According to vdW-DF2, NiAu2In (P4/mmm) (remark: doubtful: it relaxed to a cell whose proportions differ from the given one's by over 8%) has a formation energy per atom of 0.04 eV atom⁻¹.